[rev-vdW-DF2 on r²SCAN+rVV10 geometries] amorphous SiOₓ with x = 1.5 (modelled as Si44O66), one NH3 molecule (remark: not checked against measurements; the glass is a bond-switching model; for the intact gas, which may also react with the glass; in some cells a lower path may be missing, or the gas only turns or shifts at the saddle, or one of the path's saddles is unconfirmed, so the barrier may be too low): median percolation barrier for permeation through 5 glass cells, each measured from the free gas = 0.68 eV, median diffusion activation energy ED (5 cells, maximum along the most favourable pathway through the glass, measured from the most stable site) = 1.35 eV
[rev-vdW-DF2//r²SCAN+rVV10] pristine CaO(100) surface, reaction CaCl2(py)2* + 2 H* (on O) → Ca vacancy holding 2 H + CaCl2(py)2(g) (py = pyridine) at a top Ca atom (originally bonded to 5 O), A = 1.37 nm² per surface cell (remark: not checked against measurements; a state may be metastable; crowded by its periodic images): energy required for desorption of the etch product = 2.77 eV
[r²SCAN with half a core hole] amorphous In-Ga-Zn oxide (In:Ga:Zn = 1:3:6), O atom (neighbours Ga at 1.88 Å (which has 4 O), Zn at 2.06 Å (4 O), Zn at 2.09 Å (4 O), In at 2.17 Å (5 O); 2.38 Å from the defect) at an O vacancy (charge +2; the missing O was bonded to 1 Ga and 3 Zn; nearest metals Zn at 2.2 Å, Ga at 2.3 Å, Zn at 2.5 Å, Zn at 2.6 Å and Ga at 3.1 Å) (remark: such values missed their lab check; a learned potential made the glass; includes a lasting rearrangement of the glass): chemical shift of the O K absorption edge onset vs. the same atom with the defect absent = 0.18 eV, centre-of-gravity shift of the O K-edge absorption spectrum with respect to the same atom in the defect-free cell = -0.33 eV
[B3LYP-D4/C-PCM] first intermediate in the aqueous oxidation of the Ge-Si bond of GeH(SiH3)(OH)-SiH3 (a cluster model of SiGe) by H2O2 with HCl, 3 further explicit waters, etchant at 1 mol/L, its parts already together, multistep oxidation; at this point: with the bond whole: Ge–Si_LG distance (LG: leaving group) = 2.383 Å
[harmonic transition-state theory on RPBE//rev-vdW-DF2] the reaction CF2C(O)CHC(CF)O* → CC(O)CHC(CF2)O* + F* on Al/Cu-terminated η2-CuAl(001) (axes b < c < a): log₁₀ of the forward rate constant kf (s⁻¹) at 200 °C = 9.2, log₁₀ of the forward rate constant kf (s⁻¹) at 300 °C = 9.9, log₁₀ of the forward rate constant kf (s⁻¹) at 400 °C = 10.4, 300 °C reverse rate constant per site at unit coverages, log10(k/s⁻¹) = -14.9
[r²SCAN+rVV10] short-circuited Ru(0001)/Hf0.5Zr0.5O2(111)/Ru(0001) capacitor with a polar Pca2_1 film, 6 cation planes thick, ordered alloy, hcp Ru strained to fit the film, abrupt single-domain model, polarization relative to cubic fluorite, Al replacing the metal in the top electrode's first plane, P pointing away from the top interface (remark: not checked against measurements): shift of the top interface's electron barrier from the unmodified interface's = -0.63 eV
[dielectric-dependent r²SCAN hybrid on r²SCAN geometries] AlSb (F-43m), Sb on Al's site at the Sb core of the 90° Shockley partial, Burgers vector 1/6⟨112⟩, line along ⟨110⟩, glide plane (111), core structure: glide set, with the double-period reconstruction, one defect per 17.5 Å of line (remark: the same calculation in r2SCAN missed its lab check in Si; includes the potential of a charged line, which depends on the cell): defect–dislocation binding energy at midgap EF, q = -2 at the core and q = +1 in the bulk, positive for attraction = 1.54 eV
[HSE06] monoclinic HfO2 (P21/c), W on Hf's site next to interstitial O, charge +1, spin 1/2, about C1 symmetry, nucleus: W with 7 O at 1.87 to 2.29 Å, part of the defect, 3.72 Å from the atom with the most spin (remark: transition-metal guests' couplings missed their lab check; this charge is never the stable one; the PAW potential made test molecules' isotropic parts too large; the isotropic part lacks core polarization; in a test radical the isotropic part was over 25% off the all-electron value): principal ¹⁸³W hyperfine coupling constant (smallest in magnitude) = -0.57 MHz, ¹⁸³W hyperfine tensor principal value of intermediate magnitude = -0.70 MHz, ¹⁸³W hyperfine coupling Azz (principal component with the largest absolute value) = -0.96 MHz
[ωB97M-V/SMD//B3LYP-D4 with no outer waters] aqueous conversion of [Sn(C2H3O2)2(OH)2(H2O)2] (octahedral, singlet, ligand bound by 2 carboxyl O) to [Sn(C2H3O2)2(OH)2(H2O)] (octahedral, singlet, ligand bound by 3 carboxyl O), balanced by liquid water; ligand, in any protonation state: acetate (remark: not checked against measurements): ΔG° at 25 °C = -4.9 kJ/mol
[LC-ωPBE-D3(BJ)/SMD//B3LYP-D4] the aqueous cleavage of the Si-N bond of SiF3-N(CH3)2 (a cluster model of SiCN) by water, 3 further explicit waters, in pure water, associative path (remark: this method missed its lab check; the change with temperature is unreliable; ωB97M-V's Si-N barriers are far below those from measured etch rates): log10 of the pseudo-first-order Eyring rate constant per bond in s⁻¹ at 80 °C in pure water = 5.0, log10 of the pseudo-first-order Eyring rate constant per bond in s⁻¹ at 160 °C in pure water = 5.1
[r²SCAN] c-boron nitride, complex of C replacing N and S replacing N (C_N–S_N), lowest-energy configuration for each charge state (remark: not checked against measurements): transition level ε(+/0) measured from the VBM = 0.14 eV, ∂(ε(+1/0) − E_VBM)/∂P = 0 meV/GPa, pressure coefficient of EC − ε(+1/0) = 4 meV/GPa
[PBEsol on HSE06 geometries] amorphous Al2O3/amorphous In3GaZn2O8 heterostructure, O vacancy (charge 0; 1.2 Å into the amorphous Al2O3 from the interface; nearest its centre are Al at 1.6 Å, Al at 1.7 Å and Al at 1.7 Å) in a stack (remark: atoms' shifts narrowly missed their lab check; one small model of the interface): initial-state shift in the 1s binding energy of one oxygen atom caused by the defect centered 2.8 Å away = 0.25 eV, defect-induced chemical shift of the oxygen 1s binding energy (initial state, one atom, 3rd highest value among 3 environments at 2.9 Å from the defect centre) = 0.00 eV, mean defect-induced initial-state ΔEB(O 1s) over 2 atoms 2.9 Å from the defect's centre (2nd highest of 3 groups there) = 0.12 eV, change in O 1s binding energy on introducing the defect (initial-state model, single-atom value, highest among 3 kinds of site 2.9 Å from the defect centre) = 0.21 eV, initial-state shift in the 1s binding energy of one oxygen atom caused by the defect centered 3.0 Å away = -0.07 eV, initial-state shift in the 2p binding energy of one gallium atom caused by the defect centered 3.1 Å away = 0.11 eV
[r²SCAN on r²SCAN+rVV10 geometries] NiSi(010) (clean surface, Pnma indexing, b = shortest axis), O atom (bonded to C and Al, and to Si of the surface) of intact adsorbed AlMe2(OiPr), at a coverage of 0.44/nm² (remark: the thin slab distorts; the surface is metastable, as it has a lower form; at best metastable, as a reacted form is lower): Bader atomic charge q(O) in the electronic ground state = -1.48 e, final-state Bader charge of O, including the core-hole charge = -0.90 e, increase in the adsorbate's Bader electron population with the core hole (an overestimate of the charge transfer) = 0.34
[r²SCAN] rock salt-type AlN:Y (8.33% of cations), σ = 0, single SQS configuration, Al44Y4N48 (remark: the same calculation in r2SCAN+rVV10 missed its lab check): energy referenced to the wurtzite polymorph = 350.8 meV per formula unit
[r²SCAN+rVV10 on rescaled r²SCAN geometries] Nb2N (diniobium nitride) (#162), C_i migration, host N pushed off its site and replaced by C in the relaxed initial state (remark: not checked against measurements; the lowest interstitial has a host atom off its site, which may take a high barrier to reach; in the undisturbed crystal it would dissolve less, bind to vacancies more strongly and perhaps move faster; reaching this path from the most stable site may cost more): migration barrier for 3D diffusion without ZPE correction = 3.50 eV, ZPE-corrected 3D migration barrier (ZPE from r2SCAN) = 3.45 eV
[r²SCAN molecular dynamics] AlF3, recoiling F atom, α-AlF3 structure, bonded to 2 Al, 176-atom cell at 0 K, kicked along [-0.81 -0.19 1 0.1], 79° from pointing at a bonded neighbour, on a line that passes 0.8 Å from the F atom 3.3 Å ahead, one trajectory after a recoil of 35.7 eV: displacement of the primary knock-on atom from its lattice site at 2.95 fs = 0.56 Å, displacement of the primary knock-on atom from its lattice site at 4.14 fs = 0.78 Å, displacement of the primary knock-on atom from its lattice site at 5.94 fs = 1.11 Å, displacement of the primary knock-on atom from its lattice site at 9.07 fs = 1.64 Å, displacement of the primary knock-on atom from its lattice site at 13.95 fs = 2.34 Å, displacement of the primary knock-on atom from its lattice site at 20.49 fs = 2.75 Å
[PBE0-D3(BJ)/SMD//B3LYP-D4 with 12 explicit outer waters] aqueous equilibrium [MoO3(OH)]⁻ + C7H6O3 ⇌ [MoO2(C7H4O3)(OH)(H2O)]⁻, ligand, in any protonation state: salicylate (remark: not checked against measurements, and ωB97M-V/SMD's mean absolute error on binding constants is 2.5 log units): log10 equilibrium constant (25 °C) = -4.0
[r²SCAN-D4//ωB97X-D3(BJ)] gas-phase dissociative ionization e⁻ + Sn(NMe2)3 → Sn(NMe2)2 + NMe2⁺ (rearranged) + 2 e⁻ (remark: not checked against measurements): reaction threshold energy from thermochemistry at 0 K = 6.81 eV
[HISS] regular Si-Si bond near the SiO2/relaxed Si0.25Ge0.75(001) interface, 0.4 Å into the Si0.25Ge0.75 from interface 1, at a site bonded to 1 Ge + 1 O + 2 Si, Fermi level at the VBM of Si0.25Ge0.75 (remark: one site in one model; not checked against measurements): ΔEf for charge 0 relative to the neutral site as built = 0.00 eV
[DD-PBE0 on HSE06 geometries] diamond cubic silicon, complex of a substitutional Au atom and Mn in an interstitial position (Au_Si–Mn_i), charge -1, spin 5/2, about C3v symmetry, nucleus: Au with 4 Si at 2.33 to 2.43 Å and 1 Mn at 2.52 Å, part of the defect, 2.52 Å from the atom with the most spin (remark: sensitive to the k-mesh): integrated spin magnetization in the atom's Voronoi volume = 0.068 electrons
[PBEsol ΔSCF on r²SCAN geometries] alpha-SnO (P4/nmm), Na on Sn's site next to Y on Sn's site, charge 0, atom: O with 2 Sn at 2.15 to 2.16 Å, 1 Y at 2.16 Å and 1 Na at 2.34 Å, 2.2 Å from the defect (remark: such values missed their lab check): O 1s XPS chemical shift relative to the defect-free host = -0.28 eV
[r²SCAN] InGaZnO4 (IGZO) (#10), complex of a vacancy on the In sublattice and H in an interstitial position (V_In–H_i), with an ordered cation distribution, In sublattice site surrounded by 6 O at 2.19 Å on average, net spin moment 1 μB when the charge is +1 and 0 μB when it is 0 (remark: one charge is never the lowest (negative U); the spin is unsure; from an extrapolated curve; such values missed their lab check): Franck–Condon energy EFC in final charge state +1, from the ground-state geometry of initial charge state 0 = 1.14 eV, S (q = +1, from the q = 0 geometry) = 38
[r²SCAN+rVV10] amorphous Al2O3 surface with OH at an areal density of 7.2 nm⁻², C atom (in a molecule with no bond to the surface; bonded to H, 2 C and Mo; one of 12 alike) of intact adsorbed Mo(C6H6)2, at a coverage of 0.90/nm² (remark: one small patch, and a learned potential made the glass; the surface is metastable, as it has a lower form): d(C–H) = 1.08 Å, d_C-C = 1.42 Å, d(C–Mo) = 2.26 Å, vertical position with respect to the top non-H surface atom prior to adsorption = 0.3 Å
[ωB97X-D3(BJ)] reactant complex for abstraction by H from Zr(N(CH3)2)4 in the gas phase, yielding Zr(CH3NCH2)(N(CH3)2)3 and H2, 2S+1 = 2: relative entropy at 298 K and 1 bar (vs. separated reactants) = -113.0 J/(mol K), additional inter-reactant Zr–H bond distance = 2.00 Å, Zr-H MBO (additional reactant–reactant bond) = 0.62, additional inter-reactant N–H bond distance = 1.92 Å, N-H MBO (additional reactant–reactant bond) = 0.20, Σq_Hirshfeld (atoms of reactant 1) = 0.09 e